Calculated properties

At the r2SCAN with HSE06 band edges level, Sb on Li's site in Li3SbO4 (space group P2/c) (site 2e at 0 0.07 0.25) (remark: further charges may be stable) shows an emission FWHM at 300 K for hole capture in charge state +3 of 0.81 eV. At the r2SCAN level, Ag3FeF8 (100) (space group P1) (F-terminated, with 3 F beneath, from the bulk band edges) shows an electron affinity of 8.0 eV. According to HSE06, V_Bi in half-Heusler HoPdBi (remark: 4f levels left out) has a (+1/0) level relative to the valence band maximum of 0.14 eV and a (+1/0) level's depth below the conduction band minimum of 0.00 eV. At the r2SCAN+rVV10 level, CoMnTe2 (space group P-4m2) shows a d_interlayer (bulk) of 6.28 Å and a d_min (interlayer, atom to atom) of 3.98 Å. According to r2SCAN, SmAu2In (110) (space group Fm-3m) (SmAu2In-terminated, with SmAu2In beneath) has an E_vac − E_F of 3.8 eV. At the r2SCAN level, ZnVO3 (01-2) (space group P-1) (terminated by 2 O, with ZnV, 2 O and VO2 beneath) shows a calculated surface bandgap E_g of 0.00 eV. At the r2SCAN level, Ca3AlN3 (001) (space group P21/c) (Ca-terminated, with N beneath) shows a surface energy σ of 1.1 J/m^2. At the r2SCAN level, the (11-1) surface of Ba(BF4)2 (space group C2/m) (ending in 2 F over F) shows an energy of occupied surface states above the valence band maximum of 0.39 eV and a direction-averaged surface stress (tensile positive) of 0.6 N/m.